wurtzite AlN (space group P63mc), Sc on Al's site next to Sc on Al's site by HSE06 (remark: shallow levels aren't counted) -> maximum stable defect charge q 0 e, most negative thermodynamically stable charge state -1 e
Ba₂SrTeO₆ (space group R-3, rhombohedral), substitutional La impurity at the Sr site (La_Sr), at the defect's most favorable μ limit by r²SCAN with HSE06 band edges -> E_f(q = +1, EF = E_VBM) -3.06 eV, E_f(q = -1, EF = E_VBM) 5.76 eV